According to DFT-HSE06, a phosphorus substitutional on arsenic (P_{As}) in tetragonal B3As2Sb [I-4m2] (1-in-10 replacement) (remark: doubtful: it includes the strain energy of another functional's geometry) has a substitution energy of -0.50 eV.